Calculated properties

HoPtGa [Pnma] by r2SCAN meta-GGA → Ho 5d projected DOS at the Fermi level (states/eV per Ho atom) 0.52, Pt 5d projected DOS at the Fermi level (states/eV per Pt atom) 0.20, Ga 4s projected DOS at the Fermi level (states/eV per Ga atom) 0.042, Ga 4p projected DOS at the Fermi level (states/eV per Ga atom) 0.51
SrBaAsBr [R3m] by r2SCAN+rVV10 → splitting of the top two valence bands 0.00 eV
Rb3ScCl6 [Fm-3m] by HSE06 hybrid DFT → computed minimum direct energy gap 5.76 eV, computed E$_{g}$ (with SOC) 5.74 eV
LiPd2Sn [Fm-3m] by r2SCAN meta-GGA → computed band-gap energy 0.00 eV
CuPt-ordered In$_{0.5}$Ga$_{0.5}$Sb [R3m] by r2SCAN+rVV10 → magnitude of e²qQ/h at the Ga site 3.91 MHz, highest ν$_{NQR}$(Ga) 1.96 MHz
La2WO6 [P21/c] by r2SCAN meta-GGA → non-SOC r2SCAN band gap 3.50 eV
AlPt$_{5}$Pd$_{2}$ [Pbam] by r2SCAN meta-GGA → ρλ figure of merit along the worst transport axis 16.4 ×10⁻¹⁶ Ω m²
ordered ZrZnIn$_{0.5}$Al$_{0.5}$ [P$\bar{6}$m2] by r2SCAN meta-GGA → average atomic basin volume of zirconium from Bader analysis 16.7 Å^3, average atomic basin volume of zinc from Bader analysis 19.1 Å^3, average atomic basin volume of indium from Bader analysis 22.7 Å^3, average atomic basin volume of aluminum from Bader analysis 16.6 Å^3
LiAgGa2Te4 [I-4] by r2SCAN+rVV10 → minimum gallium–tellurium bond distance d$_{min}$ 2.62 Å, minimum lithium–tellurium bond distance d$_{min}$ 2.72 Å, minimum silver–tellurium bond distance d$_{min}$ 2.78 Å
Ta$_{4}$TiBa$_{3}$O$_{15}$ [Pc] by r2SCAN meta-GGA → electron effective mass along the a axis 0.40 m0, electron effective mass along the c axis 2.1 m0, electron effective mass along [010] 2.8 m0
Au2Se [P4/nmm] by r2SCAN+rVV10 → incompressibility 34 GPa
NpInY$_{2}$O$_{8}$ [Cmmm] by r2SCAN meta-GGA → average volume per atom 14.3 Å³/atom